DFT results

Task: estimate the r²SCAN result for neutral molybdenum on the niobium site (MoNb) (site 3 of 3) in Nb3Mo4 (R3m) (28-atom cell, Mo-rich).
Answer: defect formation energy -0.16 eV

Task: estimate the PET-OMat-S+D3(BJ) (machine-learned potential) result for a neutral selenium vacancy (VSe) in Te2Se (R3m) (48-atom cell, Te-rich).
Answer: defect formation energy 0.86 eV